Simulation summary

transition-state theory on optB88-vdW//r²SCAN+rVV10 (no better than guessing on published processes) gives the initial uptake of HfCl4 after the inhibitor bis(dimethylamino)dimethylsilane (100 Pa; a full layer wherever it stays) on bare Co(0001) versus amorphous SiO2 with 4.1 OH per nm² (precursor at 10 Pa) (remark: r2SCAN+rVV10 missed its lab check on sticking probabilities; first steps on ideal surfaces, not a film's selectivity; one patch of a glass that a learned potential made; the slab has a lower form; this approach missed its lab check on selectivity; uptake on Co(0001) may be too high; uptake on SiO2 is rough) a log10(R_Co(0001)/R_SiO2) for uptake at 150 °C of 0.0 and a log10(R_Co(0001)/R_SiO2) for uptake at 250 °C of 0.4.